Compound & Symmetry & Case & Functional & Remark & Result \\
\hline
P2SSe2 & C2/m, #12 & - & r2SCAN+D3(BJ) & without LO-TO splitting & highest-frequency Γ mode without LO–TO splitting 475 cm-1 \\
ZrMoS4 & Pmmn, #59 & +3.6% uniaxial strain parallel to [100] & r2SCAN+D3(BJ) & - & cell length a 3.459 Å; unit cell dimension b 11.98 Å; lattice parameter c 5.837 Å; density 4.330 g/cm³; mean nearest-neighbour distance 2.455 Å; shortest Mo–neighbor distance in the first coordination shell 2.433 Å \\
Cs2NaTaTe3Se & Cm, #8 & - & GGA-PBEsol & - & bulk modulus B 13 GPa \\
RhPSe & P213, #198 & - & PET-OMAD-S (machine-learned potential) & - & G_VRH 89.41 GPa; isotropic Young's modulus in the Voigt–Reuss–Hill (VRH) scheme 224.0 GPa; C11 306.1 GPa; C12 73.19 GPa; C44 74.84 GPa; Hill-averaged Poisson ratio 0.253 \\
GaAl3As2PSb & Pm & -0.5% biaxial strain in the (001) plane & M11 & - & theoretical minimum direct band gap 4.994 eV \\
SrHgF4 & P4/mmm & - & SevenNet-0 (machine-learned potential) & - & lowest zone-center optical phonon frequency (negative if imaginary) -65.16 cm-1 \\
Sc4SbGaN2 & P-6m2, #187 & - & HSE & - & DOS near EF (about ±0.2 eV) 0.373 states/eV per atom \\
Na2InScS4 & P-3m1, #164 & - & r²SCAN & - & density 3.331 g/cm³; mean nearest-neighbour distance 2.689 Å; cell length a 3.777 Å; lattice parameter c 13.47 Å; ⟨dNN⟩ (Na site, 6-fold coordination) 2.905 Å \\